Simulation summary

MnPd2In (space group Fm-3m, cubic), (001) biaxial strain, ε = +1% / LDA (VWN) / net spin moment 1.03 Bohr magnetons per atom